## single Co adatom at a densely packed step edge of Cu(100)
transition-state theory on r2SCAN+rVV10 results
remark: this method missed its lab check on barriers
rate per path of hopping on the terrace (25 °C): 84 s⁻¹
rate per path of hopping on the terrace (100 °C): 12000 s⁻¹
rate per path of hopping on the terrace (250 °C): 3.2e+06 s⁻¹
rate per path of hopping on the terrace (400 °C): 7.1e+07 s⁻¹